Simulation summary

r²SCAN predicts that Sn on Al's site in RuAl in Pm-3m (rich limits set by the pure elements or spontaneous vacancies, ignoring other compounds) (remark: not checked against measurements) has a heat of solution of bulk tin at the Ru-rich limit of -0.19 eV and a heat of solution of bulk tin at the Al-rich limit of 1.23 eV.
optB86b-vdW on r2SCAN geometries predicts that a nickel interstitial defect (Ni<sub>i</sub>) in hexagonal Zr in P6<sub>3</sub>/mmc, No. 194 (remark: not checked against measurements) has a heat of solution of Ni from bulk nickel of 0.65 eV.
rev-vdW-DF2 on r2SCAN+rVV10 geometries predicts that one N2 molecule in a-Si:H (10% H, H<sub>12</sub>Si<sub>108</sub> cell) (lowest-energy site in one cell, centered 2.77 Å from the nearest atom of the pristine glass, shortest contact N–Si 2.77 Å) (remark: not checked against measurements; a learned potential made the glass; for the intact gas, which may also react with the glass) has an incorporation energy E<sub>inc</sub> (free-gas reference, negative means bound) of 0.36 eV.
DD-PBE0 on r2SCAN geometries gives an interstitial Al solute atom in hydrogenated amorphous silicon carbonitride SiCN:H (21% H) (q = +2, midgap Fermi level, mean over the most stable site in each supercell) (remark: not checked against measurements; the glass is a bond-switching model; the guest binds to a flaw of the glass in some cells; charge or spin leaves the guest in some cells; the glass settled further in some cells) a formation energy with μ_Al set to the energy of an isolated Al atom of -3.56 eV.
r2SCAN+rVV10 gives one N2 molecule in densified amorphous SiO2 (at one cell's lowest site, centred 2.89 Å from the nearest atom of the undisturbed glass, closest contact N to O 2.78 Å) (remark: not checked against measurements; the glass is a bond-switching model) an incorporation energy E<sub>inc</sub> (free-gas reference, negative means bound) of -0.15 eV and a zero-point correction to the dissolution energy of 0.04 eV.
RPBE on r2SCAN geometries predicts that substitutional aluminum on the niobium site (Al<sub>Nb</sub>) in trigonal Nb<sub>2</sub>N in P-31m, No. 162 (chemical-potential range limited by precipitation of the pure elements or by vacancies forming spontaneously, without other compounds as competing phases) (remark: not checked against measurements) has a heat of solution of bulk aluminum at the Nb-rich limit of 1.23 eV and a heat of solution of bulk aluminum at the N-rich limit of 0.01 eV.
optB86b-vdW on r2SCAN geometries predicts that a silver interstitial defect (Ag<sub>i</sub>) in cubic Ta in Im-3m, No. 229 (remark: not checked against measurements) has a heat of solution of Ag from bulk silver of 5.43 eV.
r2SCAN+rVV10 on rescaled r2SCAN geometries gives an oxygen interstitial defect (O<sub>i</sub>) in hexagonal Ti in P6<sub>3</sub>/mmc, No. 194 (lowest-energy site, O coordinated by 6 Ti, relative to gas-phase O<sub>2</sub>) (remark: the same calculation in r2SCAN missed its lab check on heats of solution) an E<sub>sol</sub> (no ZPE) of -6.19 eV and a solution energy including r2SCAN zero-point energy of -6.15 eV.
PBE0-D3(BJ) on r2SCAN+rVV10 geometries gives one H2O molecule in amorphous-phase TiO<sub>2</sub> (lowest-energy site in one cell, centered 1.9 Å from the nearest atom of the pristine glass, shortest contact H–O 1.45 Å) (remark: not checked against measurements; a learned potential made the glass; for the intact gas, which may also react with the glass) an incorporation energy E<sub>inc</sub> (free-gas reference, negative means bound) of -0.61 eV.
r²SCAN predicts that O trapped at a vacancy of Si in TiSi2 in Cmcm (the lowest of the inequivalent Si sites, O next to 1 Si and 2 Ti, including the vacancy's formation, O taken from H2O with release of H2, removed Si referred to the pure element) (remark: not checked against measurements) has an E<sub>sol</sub> (no ZPE) of 1.32 eV and a heat of solution with zero-point correction of 1.09 eV.
HSE06 on r2SCAN geometries predicts that an Ag atom inserted into amorphous Na<sub>2</sub>Si<sub>2</sub>O<sub>5</sub> (charge 0 e, most stable site in each amorphous cell, cell-averaged) (remark: not checked against measurements; a learned potential made the glass) has a formation energy with μ_Ag set to the energy of an isolated Ag atom of 0.17 eV.
r²SCAN gives C bound to a monovacancy in cubic Cu in Fm-3m, No. 225 (C coordination: 5 Cu, incl. E<sub>f</sub>(vacancy), C source: CH<sub>4</sub>, H<sub>2</sub> released) (remark: not checked against measurements) an E<sub>sol</sub> (no ZPE) of 4.94 eV and a heat of solution with zero-point correction of 4.36 eV.
r²SCAN gives chlorine trapped by the aluminum vacancy in cubic OsAl in Pm-3m, No. 221 (4 Al and 3 Os neighbouring Cl, after migration of one Os from its own sublattice to that of Al, energy to create the vacancy included, Cl supplied by HCl liberating H<sub>2</sub>, Al removed to a pure Al reservoir) (remark: not checked against measurements) an E<sub>sol</sub> (no ZPE) of 5.61 eV and a heat of solution with zero-point correction of 5.60 eV.
r2SCAN+rVV10 predicts that one Ar atom in organosilicate glass (SiCOH) with CH2 as a quarter of its bridges (modelled as Si32C16O48H32) (at one cell's lowest site, centred 2.75 Å from the nearest atom of the undisturbed glass, closest contact Ar to H 2.84 Å) (remark: not checked against measurements; the glass is a bond-switching model) has an incorporation energy E<sub>inc</sub> (free-gas reference, negative means bound) of -0.27 eV and a zero-point correction to the dissolution energy of 0.01 eV.
r²SCAN predicts that an extra Rh atom in amorphous W4N (relaxed from the largest voids, mean over sites) (remark: not checked against measurements; a learned potential made the glass) has a heat of solution relative to bulk Rh of 0.38 eV.
PBEsol on r2SCAN geometries gives substitutional cobalt on the carbon site (Co<sub>C</sub>) in hexagonal V<sub>2</sub>AlC in P6<sub>3</sub>/mmc, No. 194 (remark: not checked against measurements) a defect formation energy of dissolved Co, carbon chemical potential from diamond, Co from its bulk of 4.44 eV.